Computed values

the reaction 5/3 AlH3(N(CH3)3)(g) + MoCl5(g) → Mo(s) + 5/3 AlCl3(g) + 5/3 N(CH3)3(g) + 5/2 H2(g) was studied in ωB97M-V with measured sublimation enthalpies (remark: this method missed its lab check), where its reaction enthalpy at 298 K equals -6.10 eV.

Within CCSD(T) with measured sublimation enthalpies, the reaction Rh(CH2CHCH2)(CO)2(g) + 6 HCOOH(g) → Rh(s) + 11 CO(g) + 11/2 H2(g) + 3 H2O(g) is found to have a reaction enthalpy at 298 K of 5.18 eV.

Within ωB97M(2) with measured sublimation enthalpies and rev-vdW-DF2's formation energy of the solid, the reaction 5 Ni(EtCp)2(g) + 3 AlI3(g) → Ni5Al3(s) + 10 cyclo[C(CHCH3)CHCHCHCH](g) + 5 H2(g) + 9/2 I2(g) (remark: the same calculation in ωB97M-V missed its lab check) is found to have a reaction enthalpy at 298 K of 17.39 eV.

Within ωB97M-V with measured sublimation enthalpies, the reaction RuCl2(CO)3(g) → Ru(s) + Cl2(g) + 3 CO(g) (remark: this method missed its lab check) is found to have a reaction enthalpy at 298 K of 2.52 eV.